DFT results

According to r2SCAN on HSE06 geometries, the complex formed by a substitutional B impurity at the Si site and a substitutional Sc impurity at the Si site in 4H-carborundum (space group P6₃mc) (4H polytype, charge -1, spin 1/2, on the hexagonal site of Si and the quasi-cubic site of Si, about Cs symmetry, nucleus: Sc with 5 C at 2.09 to 2.81 Å, part of the defect, 2.15 Å from the atom with the most spin) (remark: not checked against measurements) has a quadrupole coupling eQVzz/h of ⁴⁵Sc of 13.8 MHz.
According to DD-PBE0 on HSE06 geometries, the complex formed by a substitutional Sc impurity at the Hf site and a substitutional Si impurity at the Hf site in hafnium dioxide (space group Pca2₁) (charge 0, spin 1/2, about C1 symmetry, nucleus: Sc with 7 O at 2.03 to 2.57 Å, part of the defect, 2.57 Å from the atom with the most spin) (remark: not checked against measurements; a lower, rearranged state exists; the electron may be partly the host's own) has a quadrupole coupling eQVzz/h of ⁴⁵Sc of -33.4 MHz.
At the DFT-HSE06 level, the complex formed by a substitutional Sc impurity at the Mg site and a substitutional Sc impurity at the Mg site in periclase (magnesia) (charge 0, spin 1, about D2h symmetry, nucleus: Sc with 6 O at 2.17 to 2.25 Å, part of the defect and with the most spin, mean of 2 alike) (remark: not checked against measurements; the sign means little, as η is near 1) shows a quadrupole coupling eQVzz/h of ⁴⁵Sc of 4.87 MHz and a field-gradient asymmetry η of 0.96.